a Pbcn HfO2 (100) slab in vacuum (6 cation layers) (indexed on a 4.9 × 5.7 × 5.2 Å cell, with 1 × (O replaced by NH) on each face per 30 Å² cell) was studied in LDA on r2SCAN+rVV10 geometries (remark: not checked against measurements; sensitive to the arrangement of H), where its absolute vacuum-level difference between the two surfaces equals 0.00 eV.
a freestanding (100)-oriented rutile TiO2 (P42/mnm) film 6 cation layers thick (2×2 cell, with 3 HF taken up on each face per 54 Å² cell) was studied in r2SCAN on r2SCAN+rVV10 geometries (remark: not checked against measurements; sensitive to the arrangement of H), where its absolute vacuum-level difference between the two surfaces equals 0.01 eV.
a freestanding (100)-oriented rutile SnO2 (P42/mnm) film 6 cation layers thick (2×1 cell, with 1 NH3 taken up on each face per 30 Å² cell) was studied in PBEsol on r2SCAN+rVV10 geometries (remark: not checked against measurements; sensitive to the arrangement of H), where its absolute vacuum-level difference between the two surfaces equals 0.00 eV.
Within PBEsol on r2SCAN+rVV10 geometries, a freestanding (101)-oriented tetragonal Hf0.5Zr0.5O2 (P42/nmc) thin film with a thickness of 5 cation layers (indexed on a 3.6 × 3.6 × 5.2 Å cell, Hf and Zr in alternate planes, with 6 H2O taken up on each face per 45 Å² cell) (remark: not checked against measurements; some molecules are loosely bound and turn easily; sensitive to the arrangement of H) is found to have an absolute vacuum-level difference between the two surfaces of 0.06 eV.
Within PBEsol on r2SCAN+rVV10 geometries, a freestanding ZrO2 membrane with (110) faces and 8 cation layers, derived from the monoclinic P21/c polymorph (with 1 × (O replaced by NH) on each face per 39 Å² cell) (remark: not checked against measurements; sensitive to the arrangement of H) is found to have an absolute vacuum-level difference between the two surfaces of 0.00 eV.
a (11-20) slab in vacuum with 10 cation layers cleaved from bulk wurtzite AlN (space group P6_3mc) (with 1 HF taken up on each face per 27 Å² cell) was studied in r2SCAN+rVV10 (remark: not checked against measurements; sensitive to the arrangement of H), where its absolute vacuum-level difference between the two surfaces equals 0.01 eV and its ionisation energy minus that of the adsorbate-free film (taken from the bulk valence band edge, mean of both sides) equals 1.09 eV.
a free-standing (0001) film of 4 cation layers cut from hexagonal (P-3m1) La2O3 (indexed on a 3.9 × 3.9 × 6.1 Å cell, 2×2 cell, with 7 H2O taken up on each face per 53 Å² cell) was studied in r2SCAN+rVV10 (remark: not checked against measurements; the film left that phase as it relaxed, and what it became depends on the search; the phase may yet survive in DFT; some molecules are loosely bound and turn easily; sensitive to the arrangement of H), where its absolute vacuum-level difference between the two surfaces equals 0.00 eV.
a cubic MgO (210) slab model (rock salt, Fm-3m, 16 cation layers, no substrate) (2×1 cell, with 2 HF taken up on each face per 39 Å² cell) was studied in PBEsol on r2SCAN+rVV10 geometries (remark: not checked against measurements; sensitive to the arrangement of H), where its absolute vacuum-level difference between the two surfaces equals 0.00 eV.
Within PBEsol on r2SCAN+rVV10 geometries, a free-standing (01-12) film of 8 cation layers cut from α (corundum, R-3c) Ga2O3 (indexed on a 5.0 × 5.0 × 13.4 Å cell, with 1 HF taken up on each face per 27 Å² cell) (remark: not checked against measurements; sensitive to the arrangement of H) is found to have an absolute vacuum-level difference between the two surfaces of 0.00 eV.
Within r2SCAN on r2SCAN+rVV10 geometries, a free-standing (001) film of 6 cation layers cut from θ (C2/m) Al2O3 (indexed on a 11.8 × 2.9 × 5.6 Å cell, 2×1 cell, with 1 NH3 taken up on each face per 34 Å² cell) (remark: not checked against measurements; sensitive to the arrangement of H) is found to have an absolute vacuum-level difference between the two surfaces of 0.00 eV.
Within HSE06 on r2SCAN+rVV10 geometries, a free-standing (110) film of 8 cation layers cut from cubic (fluorite, Fm-3m) CeO2 (with 2 × (O replaced by NH) on each face per 42 Å² cell) (remark: not checked against measurements; sensitive to the arrangement of H) is found to have an absolute vacuum-level difference between the two surfaces of 0.00 eV and an ionisation energy minus that of the adsorbate-free film (taken from the bulk valence band edge, mean of both sides) of 0.09 eV.
a (11-20) slab in vacuum with 10 cation layers cleaved from bulk wurtzite ZnO (space group P6_3mc) (with 1 × (O replaced by NH) on each face per 29 Å² cell) was studied in r2SCAN+rVV10 (remark: not checked against measurements; sensitive to the arrangement of H), where its absolute vacuum-level difference between the two surfaces equals 0.01 eV and its ionisation energy minus that of the adsorbate-free film (taken from the bulk valence band edge, mean of both sides) equals -0.84 eV.